First-principles data

| crystal | symmetry | method | bulk modulus B_0 [GPa] |
|---|---|---|---|
| AsB3O6 | C2 | r2SCAN+rVV10 | 61 |
| Ta2SiO7 | C2/c | DFT (r2SCAN) | 114 |
| AsCs2Te3 | P2_1/c | r2SCAN+rVV10 | 15 |
| Al2Au6Cu | P-62m | DFT (r2SCAN) | 145 |